- ordered Ge₀.₅Si₀.₅O₂ [Cc]: PBE0@PBE calculated energy band gap 7.12 eV